First-principles data

RbLuCuTe$_3$ (Cmcm)
functional: r2SCAN+rVV10
bare Drude plasma energy: 2.12 eV
unscreened plasma energy (minimum over polarisation directions): 0.58 eV
lowest plasmon energy: 12.95 eV
solar energy absorption of an opaque layer: 71 %
visible light transmittance of a 10 nm film: 84 %
width of the hyperbolic frequency range: 0.61 eV

Li$_2$PdNpO$_6$ (R3)
functional: DFT-HSE06
theoretical minimum direct energy gap: 2.63 eV

LaPtSb (P3m1)
functional: r2SCAN+rVV10
Re ε$_r$ at 633 nm wavelength: 5.1
optical dielectric constant (imaginary part, 633 nm): 12

Rh$_2$WIn (P4/mmm)
functional: DFT-r2SCAN
free-carrier plasma frequency: 5.81 eV
Fermi-surface rms average of v$_F$: 6.50 ×10⁵ m/s
ρ·λ: 10.0 ×10⁻¹⁶ Ω m²
minimum plasma frequency: 5.74 eV
plasma frequency along the direction where it is highest: 5.94 eV
ρλ product along the best axis: 9.68 ×10⁻¹⁶ Ω m²

Ti$_5$Ru$_6$Zn (Immm)
functional: DFT-r2SCAN
V/N: 14.2 Å^3/atom

C16H16N4O4 (P-1)
functional: r2SCAN+rVV10
elastic constant C$_{45}$: 13.3 GPa
elastic constant C$_{46}$: 17.0 GPa
elastic constant C$_{56}$: 26.9 GPa

Ca$_3$Cu$_2$Zn$_2$Sb$_4$ (P-3m1)
functional: DFT-r2SCAN
V/N: 24.3 Å^3/atom

KErIn$_2$Br$_6$ (R3)
functional: r2SCAN+rVV10
formation energy: -1.52 eV atom⁻¹

Sc$_7$Ir$_2$Se$_2$ (Imm2), 193Ir Mössbauer parameters
functional: DFT-r2SCAN
iridium isomer shift referenced to metallic iridium: 2.61 mm/s

Li$_2$MnS$_3$ (C2/m)
functional: DFT-r2SCAN
V/N: 15.8 Å^3/atom

CaYPd$_4$Ga$_2$ (P-6m2)
functional: DFT-r2SCAN
interband imaginary permittivity ε″ at 3 eV: 7.0
interband imaginary permittivity ε″ at 5 eV: 5.3

Tl$_2$SnCl$_4$F$_2$ (C2/m)
functional: r2SCAN+rVV10
average electron effective mass: 0.83 m₀

aluminium (Al) (I4/mmm)
functional: DFT-r2SCAN
Bader volume averaged over Al sites: 16.4 Å^3

Cs$_5$NaAs$_2$ (P6$_3$/mmc)
functional: DFT-HSE06
theoretical minimum direct energy gap: 0.83 eV
bandgap calculated with spin–orbit coupling (SOC): 0.49 eV

Li$_2$MoCl$_6$ (R-3)
functional: DFT-HSE06
theoretical minimum direct energy gap: 1.57 eV

Sr2CaZn (P4/mmm)
functional: DFT-r2SCAN
occupation n_3d per Zn atom: 10
normalized first moment of the occupied Zn 3d projected density of states about E$_F$: -7.11 eV